With revTPSS, we obtain for WSeO6 [P4mm] an effective mass of electrons of 0.82 m_e.
Calculations on monoclinic thorium titanate [C2/c] (under uniaxial strain of +1% in the [010] direction) with DFT (PBEsol) yield an effective mass of electrons of 2.86 m_e.
Calculations on tetragonal NaGaTe2 [I-42d] with DFT (PBEsol) yield an effective mass of electrons of 0.19 m_e.
With r2SCAN meta-GGA, we obtain for trigonal InScAl2N4 [P3m1] an effective mass of electrons of 0.30 m_e.
With DFT-LDA, we obtain for orthorhombic Sn3GeO8 [Pmmm] ((001) biaxial strain, ε = -1%) an effective mass of electrons of 0.18 m_e.
With PW91, we obtain for hexagonal lanthanum oxysulfide (remark: doubtful) an effective mass of electrons of 1.04 m_e.
Calculations on a 2D sheet of MoSeTe (-0.75% in-plane uniaxial strain perpendicular to the shortest lattice vector) with DFT (PBE) yield an effective mass of electrons of 0.63 m_e.
Calculations on rhombohedral HZO [R-3m] with DFT (PBEsol) yield an effective mass of electrons of 0.93 m_e.
With r2SCAN meta-GGA, we obtain for trigonal aluminum antimonate [P3121] an effective mass of electrons of 0.49 m_e.
Calculations on tetragonal Ga2Al2B3As7 [I-4m2] (under uniaxial strain of -1.2% in the [100] direction) with DFT (PBEsol) (remark: doubtful) yield an effective mass of electrons of 0.31 m_e.
With DFT (PBE), we obtain for Mg2CdZn3O6 [Cm] (-0.5% biaxial strain in the (001) plane) (remark: doubtful: the differences between the cells may be largely numerical noise or rounding) an effective mass of electrons of 0.20 m_e.
With GFN1-xTB (tight binding), we obtain for a 2D sheet of WSSe (+1% in-plane biaxial strain) an effective mass of electrons of 0.41 m_e.
Calculations on orthorhombic Ga2AlN3 [Immm] (under uniaxial strain of -0.5% in the [001] direction) with DFT (PBEsol) yield an effective mass of electrons of 0.29 m_e.
Calculations on trigonal MgCd4ZnS6 [P3m1] ((10-10) biaxial strain, ε = -1.2%) with r2SCAN meta-GGA yield an effective mass of electrons of 0.19 m_e.
Calculations on monoclinic YScAlN3 [C2/m] (external pressure of 3 GPa) with DFT (PBEsol) (remark: doubtful: the gap is so narrow that the bands may be inverted) yield an effective mass of electrons of 0.27 m_e.
Calculations on Sc2GaAlO6 [Cm] with DFT (PBEsol) yield an effective mass of electrons of 0.57 m_e.